compound & symmetry & case & method & remark & result \\
\hline
CoCuSi$_2$ & No. 26 & (010) surface plane, d$_{slab}$ = 5.8 Å & PBE & - & average distance from each atom to its closest neighbor 2.336 Å; slab thickness between the outermost nuclei 4.527 Å; shortest nearest-neighbor distance 2.322 Å \\
lautite (CuAsS) & Pnma & (001) surface, 5.4 Å film & PBEsol & - & average distance from each atom to its closest neighbor 2.156 Å; slab thickness between the outermost nuclei 4.056 Å; shortest nearest-neighbor distance 2.109 Å \\
RuIr & No. 59 & (001) surface plane, d$_{slab}$ = 9.5 Å & PBE & - & average distance from each atom to its closest neighbor 2.631 Å; slab thickness between the outermost nuclei 8.424 Å; shortest nearest-neighbor distance 2.609 Å \\
BiSb$_3$Se$_3$Te$_3$ & No. 8 & nanosheet, 1 ML & r²SCAN+D3(BJ) & - & average distance from each atom to its closest neighbor 2.884 Å; thickness d from the bottommost to the topmost atom 7.442 Å; lattice parameter a 4.159 Å; b lattice parameter 7.200 Å \\
CuPt-ordered In$_2$AsSb & - & (11-20) surface plane, d$_{slab}$ = 4.5 Å & PBE & - & average distance from each atom to its closest neighbor 2.687 Å; slab thickness between the outermost nuclei 3.138 Å; shortest nearest-neighbor distance 2.633 Å \\
ZrTiN$_2$ & No. 187 & (11-20) surface plane, d$_{slab}$ = 6.1 Å & r2SCAN & - & average distance from each atom to its closest neighbor 2.039 Å; slab thickness between the outermost nuclei 4.719 Å; shortest nearest-neighbor distance 1.968 Å \\
Bi$_3$SbSe$_2$Te$_4$ & No. 6 & nanosheet, 1 ML & PBE+D3(BJ) & - & average distance from each atom to its closest neighbor 2.987 Å; thickness d from the bottommost to the topmost atom 7.482 Å; lattice parameter a 4.240 Å; b lattice parameter 7.356 Å \\
Ta$_3$NbS$_8$ & - & nanosheet & r2SCAN & - & average distance from each atom to its closest neighbor 2.469 Å; thickness d from the bottommost to the topmost atom 3.127 Å; lattice parameter a 6.688 Å; average distance from Ta to its 6 nearest neighbors 2.474 Å; average distance from Nb to its 6 nearest neighbors 2.479 Å \\
Sb2Se2Te & R-3m & sheet, 1 layer & PBE+D3(BJ) & - & average distance from each atom to its closest neighbor 2.872 Å; thickness d from the bottommost to the topmost atom 7.181 Å; lattice parameter a 4.081 Å \\
SnSeS & No. 74 & (110) surface plane, d$_{slab}$ = 13.5 Å & PBE & - & average distance from each atom to its closest neighbor 2.607 Å; slab thickness between the outermost nuclei 11.61 Å; shortest nearest-neighbor distance 2.502 Å \\
WVO$_4$ & No. 65 & (100) surface plane, d$_{slab}$ = 6.6 Å & PBEsol & not the ground state & average distance from each atom to its closest neighbor 1.854 Å; slab thickness between the outermost nuclei 6.270 Å; shortest nearest-neighbor distance 1.742 Å \\
CrCdSTe & No. 156 & (11-20) surface plane, d$_{slab}$ = 5.7 Å & PBEsol & - & average distance from each atom to its closest neighbor 2.430 Å; slab thickness between the outermost nuclei 5.327 Å; shortest nearest-neighbor distance 2.223 Å \\
Hf$_2$PtNiSn$_2$ & No. 160 & (11-20) surface plane, d$_{slab}$ = 8.7 Å & PBEsol & - & average distance from each atom to its closest neighbor 2.577 Å; slab thickness between the outermost nuclei 7.093 Å; shortest nearest-neighbor distance 2.466 Å \\
Fe$_2$CoNi & No. 47 & (110) surface plane, d$_{slab}$ = 4.0 Å & PBEsol & - & average distance from each atom to its closest neighbor 2.330 Å; slab thickness between the outermost nuclei 2.192 Å; shortest nearest-neighbor distance 2.315 Å \\
Li$_5$Sn$_2$ & No. 166 & (0001) surface plane, d$_{slab}$ = 6.6 Å & PBE & - & average distance from each atom to its closest neighbor 2.717 Å; slab thickness between the outermost nuclei 5.396 Å; shortest nearest-neighbor distance 2.698 Å \\
GeSiO$_4$ & No. 150 & - & PBE & doubtful & average distance from each atom to its closest neighbor 1.674 Å; average distance from Ge to its 4 nearest neighbors 1.754 Å \\